Computed values

formula, space group, system, method, E(ε) − E(0) [meV/atom], ⟨σ∥⟩ (tension positive) [GPa]
AcRuCoO₆, #149, "-3% (10-10) biaxial strain, out-of-plane dimension fixed", PET-OMat-S (machine-learned potential), 21.84, -9.099
Mn₃CuAl₄, #47, "+2.4% (001) biaxial strain, out-of-plane dimension fixed", SevenNet-l3i5 (machine-learned potential), 13.58, 6.544
vanadium tetraphosphide, #15, (100) in-plane biaxial strain of +0.5%, PET-MAD-S 1.6 (machine-learned potential), 0.500, 1.037
SrPdCu₄, #187, (0001) in-plane biaxial strain of -0.75%, N12, 0.663, -1.145